GeSe6SiZn2 in R3, No. 146 by r2SCAN+D3(BJ) → electron effective mass m* 0.10 m_e
Ag3NiPd in P2/m, No. 10, P = 16 GPa by LDA (remark: doubtful) → maximum local spin moment 0.000 Bohr magnetons
Br6KNaPb2 in R3, No. 146, uniaxial strain ε = +1.6% along [1-100] by r²SCAN → lowest zone-centre optic mode frequency (negative when imaginary) 39.16 cm⁻¹, average high-frequency dielectric constant 3.798, polarization-averaged long-wavelength refractive index 1.949
AgPtZn6 in P-6m2, No. 187 by PET-OMAD-S (machine-learned potential) → elastic stiffness coefficient c44 40.47 GPa, ν_VRH 0.359, polycrystalline longitudinal sound velocity 4.182 km/s, transverse sound velocity v_t of the polycrystalline aggregate 1.960 km/s, Debye temperature derived from elastic moduli 272.3 K
AuBiGe in P3m1, No. 156 by r²SCAN → formation energy 0.13 eV per atom
Ge2HfSb2Zr in Imma, No. 74 by r2SCAN+SOC → average volume per atom 20.9 Å³ per atom
CsLiMnTe2 in I-4m2, No. 119, -1.6% (001) biaxial strain by HSEsol (remark: not the ground state) → theoretical VBM–CBM gap 1.97 eV
HfK2PbTe4 in P2/m, No. 10 by PBEsol (remark: doubtful: the gap is so narrow that the bands may be inverted) → directionally averaged hole effective mass (harmonic mean) 0.331 m_e
Se2Te2TiW in P-6m2, No. 187 by r2SCAN+rVV10 → average volume per atom 23.8 Å³ per atom
AgSScSe in R3m, No. 160 by r²SCAN → average volume per atom 22.4 Å³ per atom
AgCl6IrK2 in P-3m1, No. 164 by Hartree-Fock (remark: without LO-TO splitting) → highest optical phonon frequency at Γ 316 cm⁻¹
CrB2 in R-3m by PET-OMat-S (machine-learned potential) (remark: without LO-TO splitting) → highest optical phonon frequency at Γ 1046 cm⁻¹
SSiZr3 in Cmcm, No. 63 by HSE06 → density of states within about 0.2 eV of the Fermi energy 0.294 states/eV per atom
CdPbS2 in P4/mmm, No. 123 by r2SCAN+SOC → density of states within about 0.4 eV of the Fermi energy 0.119 states/eV per atom, mixing energy relative to PbS and CdS in the Fm-3m structure 80.39 meV/atom
ordered MgS0.6Te0.4 in Imm2, No. 44 by PET-MAD-S 1.6 (machine-learned potential) → bulk modulus 47 GPa
Ag2GaInSe2Te2 in C2, No. 5, +3% biaxial strain in (001), no Poisson relaxation by HSE06 → lowest zone-centre optic mode frequency (negative when imaginary) 18.66 cm⁻¹
Ga3AlP3N in R3m by r²SCAN → mass density 4.021 g/cm³, average nearest-neighbor distance 2.199 Å, lattice parameter along the a axis 3.676 Å, c-axis lattice parameter 36.32 Å, mean bond length between the N site and its 4 nearest neighbours 2.123 Å
CdHg6S7 in R3m, No. 160 by PET-MAD-S 1.6 (machine-learned potential) → formation energy -0.31 eV per atom
CGe4Pb in P3m1, No. 156 by HSEsol → average volume per atom 19.7 Å³ per atom
BaHMgP in P6_3mc, No. 186, -2% (0001) biaxial strain by PET-OMAD-S+D3(BJ) (machine-learned potential) (remark: without LO-TO splitting) → highest optical phonon frequency at Γ 1211 cm⁻¹
Pd2PtSn in P4/mmm, No. 123, -4.5% (001) biaxial strain by r²SCAN → lattice parameter along the a axis 3.811 Å, c-axis lattice parameter 4.257 Å, mass density 14.14 g/cm³, average nearest-neighbor distance 2.695 Å, distance from palladium to the closest atom in its first coordination shell 2.695 Å, d_max from Pd to its first coordination shell 2.857 Å
Ga3B2NSb4 in R3m by PET-MAD-S 1.6 (machine-learned potential) → average volume per atom 20.6 Å³ per atom
CdSe3TeZn3 in Pmm2, No. 25 by PET-OMat-S (machine-learned potential) → formation energy -0.61 eV per atom
cubic FeS2, P = 5 GPa by PET-MAD-S 1.6 (machine-learned potential) → mean κ_lat (T = 300 K) 42.24 W m⁻¹ K⁻¹, mean phonon thermal conductivity κ_ph at 300 K, excluding phonon-isotope scattering 44.74 W m⁻¹ K⁻¹ [experiment: FeS2 (pyrite, Pa-3) at ambient pressure: thermal conductivity 37.9 W/(m K) (273 K)]
Sn3TiS7Te in P3m1 by HSE06+D3(BJ) → theoretical VBM–CBM gap 0.00 eV
ordered In0.5Ga0.5Se in P3m1, No. 156, +3% [11-20]/[0001] shear strain by vdW-DF → theoretical direct band gap 0.223 eV
BrCd2Cl5Li2 in P1, No. 1 by HSE06 → formation energy -1.47 eV per atom
Ge2Mg2NP3 in C2, No. 5 by r²SCAN → electron effective mass m* 0.25 m_e
MoS6V2 in R-3, No. 148, uniaxial strain ε = +2.4% along [11-20] by r2SCAN+rVV10 → lowest zone-centre optic mode frequency (negative when imaginary) -80.14 cm⁻¹
CdPb2S2Se in P-3m1, No. 164 by HSE06 → theoretical VBM–CBM gap 1.18 eV
PbSe2Te2Zn3 in R3m, No. 160 by HSEsol → theoretical VBM–CBM gap 1.05 eV
Mg3CdO4 in Pmmm, +1.5% uniaxial strain along [100] by r2SCAN+D3(BJ) (remark: without LO-TO splitting) → highest optical phonon frequency at Γ 595 cm⁻¹